Within r2SCAN+rVV10, the reaction N-H* + MoO2Cl2 → N-MoO2Cl* + HCl on aminated monoclinic HfO2(001) with 3.8 × 10¹⁴ cm⁻² bridging NH2 and 3.8 × 10¹⁴ cm⁻² bridging OH (simulation cell cross-section 1.06 nm²) (remark: the slab has a lower form) is found to have a H–Cl separation at the saddle point for the bond that forms of 1.38 Å, a Mo–N separation at the saddle point for the bond that forms of 2.11 Å, a d_TS(N–H) of the bond cleaved in the reaction of 1.70 Å, a d_TS(Mo–Cl) of the bond cleaved in the reaction of 3.66 Å, a lower bound on the imaginary frequency of the transition state of 173 cm^-1 and a zero-point correction to the TS energy referenced to the separated reactants of -0.10 eV.